Calculated properties

Task: estimate the HSE06 (partly with r²SCAN force constants) + T-matrix and Boltzmann transport result for an In dopant on a Si site in 3C-carborundum (q = -1, no scattering by free electrons or holes) (remark: the same calculation in r2SCAN missed its lab check on dopants that give free carriers; the defect's scattering is probably a little low; may not be converged in the phonon mesh; rough, as it's largely extrapolated to long waves; from a small supercell, whose images affect the defect strongly).
Answer: lattice thermal conductivity at 300 K (1e21 defects/cm³) 71.8 W/(m K)

Task: estimate the HSE06 (partly with r²SCAN force constants) + T-matrix and Boltzmann transport result for an Au dopant on an Al site in AlN (aluminium nitride) (q = -2, w/o free-carrier scattering, directional avg.) (remark: the same calculation in r2SCAN missed its lab check on dopants that give free carriers; the defect's scattering is probably a little low; may not be converged in the phonon mesh; from a small supercell, whose images affect the defect strongly).
Answer: lattice thermal conductivity at 300 K (1e17 defects/cm³) 337 W/(m K), lattice thermal conductivity at 300 K (1e18 defects/cm³) 320 W/(m K), lattice thermal conductivity at 300 K (1e19 defects/cm³) 262 W/(m K), lattice thermal conductivity at 300 K (1e20 defects/cm³) 117 W/(m K) and lattice thermal conductivity at 300 K (1e21 defects/cm³) 24.4 W/(m K)

Q: What does PBEsol (partly with r²SCAN force constants) + T-matrix and Boltzmann transport give for a Sn dopant on an Al site in AlAs (aluminium arsenide) (1E20 defects/cc, defect charge +1, free-carrier scattering off) (remark: the same calculation in r2SCAN missed its lab check on dopants that give free carriers)?
A: The lattice thermal conductivity at 300 K (with only the defect's mass change) is 35.1 W/(m K).

Q: What does PBEsol (partly with r²SCAN force constants) + T-matrix and Boltzmann transport give for a Sc dopant on an In site in ZnInGaO4 (IGZO) [R3m] (charge-neutral defect, ordered configuration, averaged over crystal directions) (remark: the same calculation in r2SCAN missed its lab check; the real, disordered material conducts heat much less well)?
A: The lattice thermal conductivity at 300 K (1e17 defects/cm³) is 23.2 W/(m K), the lattice thermal conductivity at 300 K (1e18 defects/cm³) is 23.2 W/(m K), the lattice thermal conductivity at 300 K (1e19 defects/cm³) is 23.1 W/(m K), the lattice thermal conductivity at 300 K (1e20 defects/cm³) is 22.0 W/(m K) and the lattice thermal conductivity at 300 K (1e21 defects/cm³) is 17.2 W/(m K).